DFT results

ZrNbCN (Pmm2) | DFT-PBEsol | average DOS within approximately ±0.4 eV of the Fermi level: 0.331 states/eV per atom
Sr2CoO2Cl2 (No. 139), Fe incorporated on the Co sublattice, on 1 of 5 sublattice sites | BEEF-vdW | average DOS within approximately ±0.4 eV of the Fermi level: 0.312 states/eV per atom | spin polarization P close to the Fermi level: -73.52 % | net spin magnetisation per cell: 13.36 μB | largest single-site spin moment (m_max): 3.357 μB
V6WMo (Amm2) | DFT-r2SCAN | average DOS within approximately ±0.4 eV of the Fermi level: 1.234 states/eV per atom
Ca5Ir3O12 (P-62m), Hf substituting for Ca (7-fold site), 1 in 10 | DFT-PBEsol (remark: doubtful: the average over energy may be far from the value at the Fermi level itself, and can even change the other way) | average DOS within approximately ±0.4 eV of the Fermi level: 0.470 states/eV per atom
C11b Cr2Al (I4/mmm), Ta substituting for Cr, 1 in 18 | DFT-HSE06 | average DOS within approximately ±0.4 eV of the Fermi level: 0.473 states/eV per atom
PdTi (No. 11) | DFT-PBEsol | average DOS within approximately ±0.4 eV of the Fermi level: 1.129 states/eV per atom
TiTaWMo (No. 216), Re incorporated on the Mo sublattice, on 1 of 8 sublattice sites | DFT-PBEsol | average DOS within approximately ±0.4 eV of the Fermi level: 1.109 states/eV per atom
W3Ag (Pm-3m), Nb substituting for W, 1 in 24 | optB88-vdW | average DOS within approximately ±0.4 eV of the Fermi level: 0.619 states/eV per atom
Nb3ReSe8, sheet | DFT-HSE06 (remark: doubtful: the cell isn't fully relaxed) | average DOS within approximately ±0.4 eV of the Fermi level: 0.079 states/eV per atom | spin polarization P close to the Fermi level: -11.99 % | largest single-site spin moment (m_max): 0.668 μB
SrRu2IrGa4 (R-3m) | DFT-HSE06 | average DOS within approximately ±0.4 eV of the Fermi level: 0.406 states/eV per atom
1T-HfTe2, Al incorporated on the Hf sublattice, on 1 of 9 sublattice sites | DFT-HSE06 | average DOS within approximately ±0.4 eV of the Fermi level: 0.162 states/eV per atom
TiPd5Sb (No. 123) | DFT (LDA) | average DOS within approximately ±0.4 eV of the Fermi level: 0.691 states/eV per atom
NbSi4C5 (No. 156) | GFN1-xTB (tight binding) | average DOS within approximately ±0.4 eV of the Fermi level: 0.326 states/eV per atom
Ba4Se2IBr (No. 10) | DFT-PBEsol | average DOS within approximately ±0.4 eV of the Fermi level: 0.436 states/eV per atom
Nb2AlSb3 (No. 115), Bi incorporated on the Sb sublattice (8-fold site), on 1 of 24 sublattice sites | SG4 | average DOS within approximately ±0.4 eV of the Fermi level: 0.283 states/eV per atom
Sr2Ca3Zn2 (No. 2), neutral Ca vacancy defect (4-fold site), 35-atom supercell | r2SCAN+rVV10 | average DOS within approximately ±0.4 eV of the Fermi level: 1.036 states/eV per atom